Computed values

According to hybrid DFT (HSE06), Ag2Zn2F7 (C2/m) has a calculated energy band gap of 0.0 eV.
According to PET-OMat-S (machine-learned potential), intermetallic Hf2MnOs3 (R-3m, no. 166) has an enthalpy of formation of -0.4 eV/atom.
At the hybrid DFT (HSE06) level, intermetallic GdCu2Al3 (P6/mmm, no. 191) shows a density of electronic states g(E) within roughly 0.2 eV on either side of the Fermi level of 0.187 states/eV per atom, a spin polarisation of the electronic states near the Fermi level of 10.72 % and a largest on-site spin moment of 7.156 μB.
At the hybrid DFT (HSE06) level, BiLa2N (P4/nmm, no. 129) (remark: doubtful: it includes the strain energy of another functional's geometry) shows an enthalpy of formation of -1.4 eV/atom.
According to PET-OMAD-S (machine-learned potential), B4N3P (Amm2, no. 38) (remark: without LO-TO splitting) has a highest optical phonon frequency at Γ of 1102 cm⁻¹.
According to PBEsol+D3, C3H3N7S3 (P-1, no. 2) (at 1.5 GPa) (remark: doubtful) has an effective mass of electrons of 1.16 mₑ.
According to TPSS, intermetallic Mg3WPt12 (P4/mmm, no. 123) (remark: doubtful: it includes the strain energy of another functional's geometry) has an enthalpy of formation of -0.5 eV/atom.
According to LAK, Mg3Ag2P2S (P4/mmm) (remark: doubtful: it includes the strain energy of another functional's geometry) has an enthalpy of formation of -0.5 eV/atom.
At the DFT (r2SCAN) level, intermetallic SrCaAu2Ga2 (P-3m1, no. 164) (-3% uniaxial strain along [0001]) (remark: doubtful: the k-mesh, or the interpolation on it, may be too coarse) shows a density of electronic states g(E) within roughly 0.2 eV on either side of the Fermi level of 0.516 states/eV per atom.
According to r2SCAN+rVV10+SOC, C9Fe3O9Te2 (P-1, no. 2) (at 0.5 GPa) (remark: doubtful) has an effective mass of electrons of 4.75 mₑ.
According to DFT (r2SCAN), Ge4O7S (R3, no. 146) has a V/N of 10 Å3/atom.
At the DFT (PBEsol) level, the scandium gallium aluminum nitride ScGa3Al3N7 (Cm, no. 8) shows an enthalpy of formation of -1.1 eV/atom.
According to DFT (r2SCAN), intermetallic LaPdGa2 (Cmcm, no. 63) has a V/N of 21 Å3/atom.
At the HSE06+D3(BJ) level, C7H3ClN2O2 (P-1) shows a calculated minimum direct band gap of 3.870 eV.
At the r2SCAN+rVV10 level, the platinum tantalum telluride PtTa2Te6 (C2/m, no. 12) (at 2 GPa) shows a density of electronic states g(E) within roughly 0.2 eV on either side of the Fermi level of 0.392 states/eV per atom.
At the DFT (PBEsol) level, Al2AsIn3Sb4 (Imm2, no. 44) (on the lattice of In3Ga2AsSb4) shows an energy at which optical absorption first reaches 10 per micrometre of 1.417 eV, a 589 nm reflectivity of 42.31 %, a RI at 589 nm of 4.130, an Im(ñ) at 589 nm of 1.522, a RI at 193 nm of 0.720 and an Im(ñ) at 193 nm of 2.129.
At the hybrid DFT (HSE06) level, BrNdS (P4/nmm, no. 129) shows a calculated energy band gap of 1.5 eV.
At the SevenNet-l3i5 (machine-learned potential) level, Ge3La4Si (Cm, no. 8) shows a minimum optical phonon frequency ω_min at the Γ point (imaginary modes negative) of 63.36 cm⁻¹.
According to DFT (PBEsol), VCo (Pm-3m) (+3% uniaxial strain along [111]) has a lattice parameter a of 2.869 Å, a calculated density of 7.732 g/cm3, an avg. NN distance rNN of 2.463 Å, a smallest first-neighbour distance of vanadium of 2.463 Å, a longest center-to-vertex distance in the V coordination polyhedron of 2.548 Å and a mean lateral strain ε_lat of -0.875 %.
At the DFT (r2SCAN) level, the tungsten tantalum boride W3TaB4 (Amm2, no. 38) (+2% biaxial strain in the (100) plane) shows a longest center-to-vertex distance in the W coordination polyhedron of 2.582 Å and a lattice strain Δd/d0 of the (100) planes of -1.404 %.
At the DFT (r2SCAN) level, the copper cadmium tin oxide Cu2CdSnO4 (Imm2, no. 44) (remark: not the ground state) shows a magnetic moment per atom of 0.2 μB/atom.
According to PET-OMat-S (machine-learned potential), the platinum copper silicide Pt5CuSi (P4/mmm, no. 123) has a V/N of 15 Å3/atom.
At the WC level, BaCa2Sn (Cmcm) (remark: doubtful: it includes the strain energy of another functional's geometry) shows an enthalpy of formation of -0.5 eV/atom.
According to DFT (r2SCAN), intermetallic Au8Zn3 (C2/m, no. 12) has an enthalpy of formation of -0.1 eV/atom.
At the DFT (r2SCAN) level, the zirconium titanium tungsten silicide Zr2TiWSi4 (Pm, no. 6) shows a calculated density of 6.862 g/cm3, an avg. NN distance rNN of 2.525 Å, a lattice parameter a of 5.117 Å, a lattice parameter b of 3.740 Å, a c-axis length of 6.661 Å and an angle β between the conventional lattice vectors a and c of 92.06 degrees.
At the WC level, intermetallic Au4Ga3Bi3 (P3m1, no. 156) (remark: doubtful: it includes the strain energy of another functional's geometry) shows an enthalpy of formation of -0.1 eV/atom.
At the MACE-MPA-0 (machine-learned potential) level, GeSi5Y4 (C2/m, no. 12) shows a V/N of 20 Å3/atom.
According to HSE06+D3, F (I4/m) has a calculated minimum direct band gap of 6.667 eV.
At the DFT (r2SCAN) level, Ga2Hf2IrPd2Rh (P-4m2, no. 115) (on the lattice of Hf2IrRhCo2Ga2) shows a calculated energy band gap of 0.0 eV.
At the DFT (PBEsol) level, intermetallic OsSn2 (I4/mcm, no. 140) shows a V/N of 19 Å3/atom.
According to WC, beta-Al2O5Ti (+2% uniaxial strain along [001]) has a calculated minimum direct band gap of 3.332 eV.
According to PET-MAD-S 1.6 (machine-learned potential), CuMg8Pd2Pt4Zn (P2/m, no. 10) has a minimum optical phonon frequency ω_min at the Γ point (imaginary modes negative) of 43.12 cm⁻¹.